Calculated properties

[WC] tetragonal MoO6Re (space group No. 90): electronic density of states near the Fermi level (within about 0.4 eV) = 0.164 states/eV per atom
[PBE] orthorhombic CoFe2MnNi8 (space group No. 47): electronic density of states near the Fermi level (within about 0.4 eV) = 0.797 states/eV per atom, spin polarisation near the Fermi level = -25.01 %, highest spin magnetic moment among all atomic sites = 3.087 μ_B
[r2SCAN+rVV10] trigonal PtSb2 (space group No. 164): electronic density of states near the Fermi level (within about 0.4 eV) = 0.454 states/eV per atom
[LAK] monoclinic N3Nb2V (space group No. 12): electronic density of states near the Fermi level (within about 0.4 eV) = 0.240 states/eV per atom
[PBE] TiRuIr2O8 (space group Cmm2), +1.6% uniaxial strain along [010], other dimensions held: electronic density of states near the Fermi level (within about 0.4 eV) = 0.506 states/eV per atom, E_strained − E_unstrained = 3.676 meV/atom, uniaxial tensile stress (negative in compression) = 7.077 GPa
[PBEsol] trigonal Pb9Si4Sn3 (space group No. 156): electronic density of states near the Fermi level (within about 0.4 eV) = 0.329 states/eV per atom
[PBE] Nb3MoS5Se3 (space group Cm) (remark: doubtful): electronic density of states near the Fermi level (within about 0.4 eV) = 0.581 states/eV per atom
[PBEsol] monoclinic C5Nb2TaW3 (space group No. 8), -2% biaxial strain in the (010) plane: electronic density of states near the Fermi level (within about 0.4 eV) = 0.382 states/eV per atom, E_strained − E_unstrained = 18.17 meV/atom, mean in-plane stress σ∥ (positive = tensile) = -12.57 GPa
[LDA] cubic Co3Mo4Ni5Sn4 (space group No. 215): electronic density of states near the Fermi level (within about 0.4 eV) = 1.280 states/eV per atom
[PBEsol] MnFePtNi (space group Pmmm), +3% uniaxial strain along [001]: electronic density of states near the Fermi level (within about 0.4 eV) = 0.908 states/eV per atom, highest spin magnetic moment among all atomic sites = 3.117 μ_B, E_strained − E_unstrained = 6.948 meV/atom, uniaxial tensile stress (negative in compression) = 6.335 GPa
[PBEsol] orthorhombic CoCu2Se4Sn (space group No. 42): electronic density of states near the Fermi level (within about 0.4 eV) = 0.492 states/eV per atom, highest spin magnetic moment among all atomic sites = 1.789 μ_B
[PBEsol] cubic CuFe2O4 (space group No. 227): electronic density of states near the Fermi level (within about 0.4 eV) = 0.802 states/eV per atom, spin polarisation near the Fermi level = -86.74 %
[PBEsol] orthorhombic Ag3InO2 (space group No. 67), at 8 GPa: electronic density of states near the Fermi level (within about 0.4 eV) = 0.210 states/eV per atom
[r2SCAN] In6N5Sb (space group Cm) (remark: doubtful): electronic density of states near the Fermi level (within about 0.4 eV) = 0.081 states/eV per atom
[rev-vdW-DF2] WS2 (space group Pa-3), at 0.5 GPa: electronic density of states near the Fermi level (within about 0.4 eV) = 1.031 states/eV per atom, ΔH relative to R3m = 651.5 meV/atom
[optB86b-vdW] orthorhombic MoReSe4 (space group No. 51), at 2 GPa: electronic density of states near the Fermi level (within about 0.4 eV) = 0.410 states/eV per atom
[PBEsol] orthorhombic MoN4Ti4V3 (space group No. 25), +3% biaxial strain in the (010) plane: electronic density of states near the Fermi level (within about 0.4 eV) = 0.765 states/eV per atom, E_strained − E_unstrained = 29.11 meV/atom, mean in-plane stress σ∥ (positive = tensile) = 12.46 GPa
[PBE] NbW3O8 (space group C222): electronic density of states near the Fermi level (within about 0.4 eV) = 0.264 states/eV per atom
[revPBE] orthorhombic MoNb2O8Zr (space group No. 25), +3% uniaxial strain along [010] (remark: doubtful: the cells may be in different spin or electronic states, so their differences needn't come from the stated change): electronic density of states near the Fermi level (within about 0.4 eV) = 0.567 states/eV per atom, spin polarisation near the Fermi level = -12.28 %, highest spin magnetic moment among all atomic sites = 1.120 μ_B
[PBEsol] tetragonal O4TaW (space group No. 113), +3% uniaxial strain along [100], other dimensions held: electronic density of states near the Fermi level (within about 0.4 eV) = 0.384 states/eV per atom, E_strained − E_unstrained = 12.05 meV/atom, uniaxial tensile stress (negative in compression) = 11.65 GPa
[PBE+D3(BJ)] TiMo2ReS8 (space group Pmm2), -0.5% biaxial strain in the (010) plane: electronic density of states near the Fermi level (within about 0.4 eV) = 0.444 states/eV per atom, E_strained − E_unstrained = 0.684 meV/atom, mean in-plane stress σ∥ (positive = tensile) = -1.140 GPa
[r2SCAN] trigonal Se4TaW (space group No. 164): electronic density of states near the Fermi level (within about 0.4 eV) = 0.345 states/eV per atom
[PBEsol] Ti3C2Ge (space group P63/mmc): electronic density of states near the Fermi level (within about 0.4 eV) = 0.308 states/eV per atom
[PBEsol] orthorhombic Mo2N3W (space group No. 36), on the lattice of Mo2CrN3: electronic density of states near the Fermi level (within about 0.4 eV) = 0.403 states/eV per atom
[PBE] VO2(B) (space group C2/m), at 3 GPa: electronic density of states near the Fermi level (within about 0.4 eV) = 0.412 states/eV per atom, spin polarisation near the Fermi level = 90.62 %, highest spin magnetic moment among all atomic sites = 1.148 μ_B, enthalpy relative to anatase = -44.99 meV/atom
[PBE] CoCu5Sn6 (space group R-3), +1.5% biaxial strain in the (0001) plane: electronic density of states near the Fermi level (within about 0.4 eV) = 0.486 states/eV per atom, E_strained − E_unstrained = 3.327 meV/atom, mean in-plane stress σ∥ (positive = tensile) = 2.174 GPa
[PBEsol] hexagonal N6Ta5V (space group No. 174), +0.5% uniaxial strain along [1-100]: electronic density of states near the Fermi level (within about 0.4 eV) = 0.183 states/eV per atom, E_strained − E_unstrained = 0.337 meV/atom, uniaxial tensile stress (negative in compression) = 2.144 GPa
[r2SCAN] monoclinic Nb2O8TiW (space group No. 6), +0.8% biaxial strain in the (001) plane: electronic density of states near the Fermi level (within about 0.4 eV) = 0.469 states/eV per atom, mean in-plane stress σ∥ (positive = tensile) = 2.169 GPa
[LDA] orthorhombic CuInSe (space group No. 28): electronic density of states near the Fermi level (within about 0.4 eV) = 0.269 states/eV per atom
[PBEsol] tetragonal MoO9Te2 (space group No. 123), at 7.5 GPa: electronic density of states near the Fermi level (within about 0.4 eV) = 0.158 states/eV per atom
[PBE] monoclinic GeSiSn2 (space group No. 8), -0.8% uniaxial strain along [100]: electronic density of states near the Fermi level (within about 0.4 eV) = 0.070 states/eV per atom, E_strained − E_unstrained = 0.565 meV/atom, uniaxial tensile stress (negative in compression) = -0.695 GPa
[PBE] orthorhombic NbS8W3 (space group No. 25), +1.2% uniaxial strain along [001]: electronic density of states near the Fermi level (within about 0.4 eV) = 0.225 states/eV per atom